| formula | symmetry | case | lab value | functional | remark | γ_surf [J/m²] |
|---|---|---|---|---|---|---|
| rhombohedral ZnSnCTe | R3m | (11-20) face, 7.6 Å thick layer | - | PBE+D3 | doubtful: it includes the strain energy of another functional's geometry | 0.7 |
| orthorhombic intermetallic Ni2GaBi | Pmn21 | (100) face, 4.0 Å thick layer | - | vdW-DF-C09 | doubtful: it includes the strain energy of another functional's geometry | 1.5 |
| rhombohedral Al2PSb | R3m | (11-20) face, 8.3 Å thick layer | - | DFT-PBE | - | 0.5 |
| hcp Re | P63/mmc | (11-20) face, 11.0 Å thick layer | - | DFT-r2SCAN | doubtful: it includes the strain energy of another functional's geometry | 3.2 |
| fct FePt | - | (110) face, 9.5 Å thick layer | - | DFT (LDA) | doubtful: it includes the strain energy of another functional's geometry | 2.8 |
| rock-salt ZnO | Fm-3m | (110) surface, 15.1 Å film | - | PBEsol+D3(BJ) | - | 2.5 |
| NaSc2AgO4 | C2/m | (010) surface, 8.0 Å film | - | MACE-MPA-0+D3(BJ) (machine-learned potential) | - | 1.6 |
| beta-Si3N4 | P63/m | (0001) surface, 5.9 Å film | Si3N4 (phase not stated): mean surface energy = 1.8 J/m² (powder, clean, not oxidised) | PET-OMat-S (machine-learned potential) | - | 2.6 |
| GeSiO4 | Cmmm | (010) surface, 9.2 Å film | - | DFT-PBE | doubtful: it includes the strain energy of another functional's geometry | 1.0 |
| tetragonal tantalum arsenide (TaAs) | I41md | (110) face, 3.6 Å thick layer | - | PET-OMat-S (machine-learned potential) | - | 1.7 |
| orthorhombic BiSbSe3 | Pnma | (100) face, 17.4 Å thick layer | - | optB86b-vdW | doubtful: it includes the strain energy of another functional's geometry | 0.3 |
| trigonal lutetium fluoride (LuF3) | P-3m1 | (10-10) face, 9.9 Å thick layer | - | DFT-PBEsol | doubtful | 0.4 |
| rhombohedral SrLi4CTe | R3m | (11-20) face, 8.5 Å thick layer | - | PET-OMAD-S (machine-learned potential) | doubtful: the cells may differ in a second way, such as a distortion that only some of them made, so their differences needn't come from the stated change | 0.3 |
| orthorhombic intermetallic TaW | Cmmm | (010) face, 13.7 Å thick layer | - | DFT-PBEsol | - | 3.0 |
| LiLa2RuO6 | P21/c | (010) surface, 11.6 Å film | - | DFT-PBE | not the ground state | 1.0 |
| monoclinic cobalt nickel silicide (CoNiSi2) | P21 | (001) face, 4.4 Å thick layer | - | AM05 | doubtful: it includes the strain energy of another functional's geometry | 1.8 |